## Ba(N3)2 [P2_1/m]
r²SCAN+rVV10 results
E_f: -0.29 eV/atom
measured: formation enthalpy -22.2 kJ/mol (298 K)

## CrOCl [Pmmn]
revPBE+D3 results
isotropic shear modulus: 32.0 GPa
polycrystalline elastic modulus E: 77.2 GPa
ν_iso: 0.207
elastic constant C11: 146 GPa
elastic constant C12: 25.9 GPa
elastic constant C13: 14.8 GPa